DFT results

DFT-r2SCAN gives substitutional silicon on the gallium site (Si_Ga) (site 5 of 5) in ScGa5Al2N8 (scandium gallium aluminum nitride) [Cm] (1 in 10) a substitutional energy of 0.84 eV.
DFT-r2SCAN gives Au substituting for Pt in Pt2Cu3 [P42/m] (1 in 12) a substitutional energy of 0.18 eV.
DFT-r2SCAN predicts that substitutional sulfur on the nitrogen site (S_N) (next to 2 Ge) in Y2ZnGeN4 [Pm] (1 in 16) (remark: doubtful) has a substitutional energy of -1.85 eV.
MS1 gives substitutional zirconium on the vanadium site (Zr_V) in Ti-V-Mo compound TiVMo6 [P4/mmm] (1 in 4) (remark: doubtful: it includes the strain energy of another functional's geometry) a substitutional energy of 0.82 eV.
PET-OMAD-S (machine-learned potential) predicts that substitutional lanthanum on the calcium site (La_Ca) (next to 4 Ca and 12 Pd) in ordered Ba0.25Ca0.75Pd2 [P3m1] (1 in 9) has a substitutional energy of -0.47 eV.
DFT (LDA) predicts that substitutional silver on the rhodium site (Ag_Rh) in MgRh2NiC (magnesium rhodium nickel carbide) [P4/mmm] (1 in 12) (remark: doubtful: it includes the strain energy of another functional's geometry) has a substitutional energy of 1.83 eV.
optB86b-vdW predicts that Cd substituting for Bi in BiSb5Te9 [P3m1] (1 in 4) (remark: doubtful: it includes the strain energy of another functional's geometry) has a substitutional energy of 0.21 eV.
SCAN+rVV10 predicts that substitutional phosphorus on the sulfur site (P_S) in Cu2ZnSnSSe3 [P1] (1 in 4) (remark: doubtful: it includes the strain energy of another functional's geometry) has a substitutional energy of 1.19 eV.
DFT-r2SCAN gives substitutional ruthenium on the aluminum site (Ru_Al) in double perovskite strontium aluminum niobate (1 in 4) a substitutional energy of 6.39 eV.
r2SCAN+rVV10 predicts that substitutional silicon on the aluminum site (Si_Al) (next to 4 Al and 8 Ta) in Ta-Al compound Ta5Al3 [Cmmm] (1 in 12) has a substitutional energy of -0.19 eV.
LAK gives Bi substituting for Ti in AlB2-type TiB2 [P6/mmm] (1 in 8) (remark: doubtful: it includes the strain energy of another functional's geometry) a substitutional energy of 10.92 eV.
DFT-PBEsol predicts that substitutional bismuth on the magnesium site (Bi_Mg) (site 1 of 3) in Mg3CdZn2S6 (magnesium cadmium zinc sulfide) [Cm] (1 in 9) has a substitutional energy of 3.93 eV.
PET-MAD-S 1.6 (machine-learned potential) predicts that substitutional mercury on the antimony site (Hg_Sb) in SbAsS3 [Pnma] (1 in 8) (remark: doubtful: it includes the strain energy of another functional's geometry) has a substitutional energy of 0.60 eV.
TM gives substitutional tin on the germanium site (Sn_Ge) in CoNi3GeSi3 [R3] (1 in 4) (remark: doubtful: it includes the strain energy of another functional's geometry) a substitutional energy of 0.96 eV.
mBEEF predicts that substitutional silicon on the aluminum site (Si_Al) (13-fold site) in Ti-Pt-Al compound Ti6Pt7Al16 [Fm-3m] (1 in 16) has a substitutional energy of 1.37 eV.
DFT-PBEsol predicts that substitutional cobalt on the palladium site (Co_Pd) (next to 4 Pd, 3 Zn and 4 Zr) in Zr-Pd-Zn-Al compound Zr2Pd4ZnAl [P-3m1] (1 in 16) has a substitutional energy of 0.93 eV.
PET-OMat-S (machine-learned potential) gives In substituting for Zn (site 1 of 2) in BeZn3O4 [Pmn21] (1 in 12) a substitutional energy of 1.41 eV.
DFT-HSE06 predicts that substitutional tungsten on the platinum site (W_Pt) (site 3 of 3) in tetragonal Pt3Al [P4/mbm] (1 in 24) has a substitutional energy of 1.29 eV.
SevenNet-0 (machine-learned potential) gives substitutional gallium on the germanium site (Ga_Ge) (site 2 of 3) in TiGe3O8 [Pmmm] (1 in 9) a substitutional energy of 0.74 eV.
WC gives substitutional arsenic on the selenium site (As_Se) in Sr2Fe3O3Se2 [Pbam] (1 in 8) (remark: doubtful: it includes the strain energy of another functional's geometry) a substitutional energy of 1.21 eV.
DFT-PBEsol predicts that Sb substituting for Pb in Y3PbC [Pm-3m] (1 in 8) has a substitutional energy of -0.44 eV.
DFT-HSE06 predicts that substitutional carbon on the nitrogen site (C_N) (next to 3 Hf and 3 Sc) in Sc2HfN3 (scandium hafnium nitride) [P-3m1] (1 in 12) has a substitutional energy of 1.87 eV.
DFT-r2SCAN predicts that substitutional chlorine on the oxygen site (Cl_O) (site 2 of 2) in NaZnSO4F [C2/c] (1 in 16) has a substitutional energy of 3.15 eV.
DFT-r2SCAN predicts that substitutional sulfur on the oxygen site (S_O) (next to 1 H and 1 P) in ferroelectric rubidium dihydrogen phosphate [Fdd2] (1 in 16) has a substitutional energy of 3.10 eV.